Zr5Si3 (space group I4/mcm, No. 140) by r2SCAN -> states at the Fermi level 0.49 per eV per atom
Ca3Cr3N5 (space group P-1, No. 2) by r2SCAN -> states at the Fermi level 0.23 per eV per atom
Ca2Zn15Al2 (space group R-3m) by r2SCAN -> states at the Fermi level 0.22 per eV per atom
SrMgPdZn2 (space group Imm2, No. 44) by r2SCAN -> states at the Fermi level 0.44 per eV per atom
Ti2Ta8Ru (space group C2/m, No. 12) by r2SCAN -> states at the Fermi level 1.16 per eV per atom
Ti2Mo2C3 (space group C2/m, No. 12) by r2SCAN -> states at the Fermi level 0.35 per eV per atom
Sc3ZrSn (space group P2_1/m, No. 11) by r2SCAN -> states at the Fermi level 0.68 per eV per atom
La6Zn5 (space group Immm, No. 71) by r2SCAN -> states at the Fermi level 1.05 per eV per atom
Cr5O9 (space group P-1, No. 2) by r2SCAN+U -> states at the Fermi level 0.25 per eV per atom
Ba2BiMgO6 (space group Fm-3m, No. 225) by r2SCAN -> states at the Fermi level 0.55 per eV per atom
RbAg2AsCl8 (space group P-1) by r2SCAN+rVV10 -> states at the Fermi level 0.13 per eV per atom
EuPd2Pt3 (space group P6/mmm, No. 191) by r2SCAN -> states at the Fermi level 1.25 per eV per atom
Rb3PaPu2S6 (space group C2/m) by r2SCAN+rVV10 -> states at the Fermi level 0.65 per eV per atom
monoclinic Ce3Al by r2SCAN -> states at the Fermi level 1.78 per eV per atom
Sr2Pd3Sn (space group R-3m, No. 166) by r2SCAN -> states at the Fermi level 0.40 per eV per atom
SrMoO3 (strontium molybdenum trioxide) (space group P4/mmm, No. 123) by r2SCAN+U -> states at the Fermi level 0.14 per eV per atom
HfFe2Al10 (space group Cmcm) by r2SCAN -> states at the Fermi level 0.23 per eV per atom
Ag2AsS3 (space group Imm2, No. 44) by r2SCAN -> states at the Fermi level 0.25 per eV per atom
MgAu4Zn3 (space group P4/mmm, No. 123) by r2SCAN -> states at the Fermi level 0.24 per eV per atom
Li2Ti2Ir2GaSi (space group P-4m2) by r2SCAN -> states at the Fermi level 0.93 per eV per atom
Ba2Ag3ZnBi4 (space group P-4m2) by r2SCAN+rVV10 -> states at the Fermi level 0.15 per eV per atom
Nb5W5Mo2 (space group C2/m) by r2SCAN -> states at the Fermi level 0.49 per eV per atom
La4MgPd (space group F-43m) by r2SCAN -> states at the Fermi level 1.01 per eV per atom
AgBr2 (space group C2/m, No. 12) by r2SCAN+rVV10 -> states at the Fermi level 0.67 per eV per atom